Simulation summary

| Compound | Case | Functional | Remark | Result |
|---|---|---|---|---|
| m-hafnium oxide | Hf vacancy, net spin 0 μB at charge 0 and 1 μB at charge -1 | HSE06 | - | (0/-1) defect level above the top of the valence band 1.99 eV; (0/-1) defect level below the bottom of the conduction band 3.73 eV |
| 4H-silicon carbide | substitutional Co on the Si site, in its lowest form at each charge | HSEsol | the spin is unsure; not checked against measurements | (0/-1) defect level above the top of the valence band 1.34 eV; pressure coefficient of the energy separation from the VBM up to the (0/-1) level 16 meV/GPa; pressure coefficient of EC − ε(0/-1) -14 meV/GPa |